DFT results

Crystal & Case & Theory & Remark & I$_{IR}$ per cell (in-plane, x + y) [km/mol] \\
\hline
otherwise H-covered Si(001)-2×1 & band of the Si-Cl stretch of Cl bonded to Si (mixed with the motion of the slab's own bonds; one mode per cell) at the reacting site before the step Cl* + H* → HCl(g) (with one atom from each of two neighbouring top atoms that aren't dimerised (SiH-Cl and SiH-H); each site atom also has an outer H), 2.4 nm² cell & PBEsol & not checked against measurements; rough, from few k-points & 8.0 \\